When AgAuSnO2 in C2/c (on the lattice of AgAuPbO2) is calculated with PBEsol, the incompressibility is 46 GPa.

We ran rVV10 on HfTaSeTe3 in Pm and found that its incompressibility is 33 GPa.

We ran PBEsol on trigonal BeCd3SSe3 in P3m1, no. 156 and found that its incompressibility is 56 GPa.

We ran MACE-MPA-0 (machine-learned potential) on orthorhombic NiPt2 in Cmcm, no. 63 (keeping the Ir2Ni lattice) and found that its incompressibility is 318 GPa.

When PbSb2S4 in R-3m is calculated with rev-vdW-DF2, the incompressibility is 39 GPa.

We ran PBEsol on kesterite Cu2ZnSiS4 in I-4 and found that its incompressibility is 91 GPa.

When tetragonal PdB in I41/amd, no. 141 (keeping the CoB lattice) is calculated with MACE-MPA-0 (machine-learned potential), the incompressibility is 656 GPa.

We ran GFN1-xTB (tight binding) on GaBi4Se7 in P-3m1 and found that its incompressibility is 48 GPa.

We ran MACE-MPA-0 (machine-learned potential) on HoNi3B2 in P6/mmm (remark: not the ground state) and found that its incompressibility is 196 GPa.

When orthorhombic PbSn3Ru2 in Fmm2, no. 42 is calculated with PBEsol, the incompressibility is 127 GPa.

We ran PET-OMat-S (machine-learned potential) on Sc5HfMn4 in P4/mmm (remark: doubtful: it relaxed to a cell whose proportions differ from the given one's by over 8%) and found that its incompressibility is 42 GPa.

When monoclinic C26H16Se2 in P2/c, no. 13 is calculated with SevenNet-0+D3(BJ) (machine-learned potential) (remark: doubtful: it relaxed to a cell whose proportions differ from the given one's by over 8%), the incompressibility is 8 GPa.

We ran r²SCAN on tetragonal Pd2Pt2Ba2Sb3 in I-4m2, no. 119 and found that its incompressibility is 81 GPa.

We ran SevenNet-0 (machine-learned potential) on cubic HgBe3Se4 in P-43m, no. 215 and found that its incompressibility is 67 GPa.

When BaTiH4 in R-3m is calculated with r²SCAN, the incompressibility is 59 GPa.

When VGe2 in I4/mmm is calculated with vdW-DF3-opt1, the incompressibility is 140 GPa.